{"formula": "wurtzite GaN", "case": "interstitial nitrogen complexed with substitutional boron on the gallium site, Cs geometry, charge q = -1", "xc": "PBEsol at r2SCAN's lattice", "d_min(N–B) at the defect [Å]": 1.451}